crystal; system; method; remark; common logarithm of that cell's permeation coefficient in mol/(m s Pa) for a dilute gas at 25 °C; common logarithm of that cell's permeation coefficient in mol/(m s Pa) for a dilute gas at 200 °C; common logarithm of that cell's permeation coefficient in mol/(m s Pa) for a dilute gas at 400 °C
non-crystalline GeS2; one CO molecule, at the bottleneck of one simulation cell, centered 2.21 Å from the nearest atom of the unperturbed glass, shortest guest–host contact C···S 2.79 Å; transition-state theory on r²SCAN+rVV10; "not checked against measurements; a learned potential made the glass; uncertain by an order of magnitude or more; a real film may be far more permeable"; -24.7; -21.1; -19.3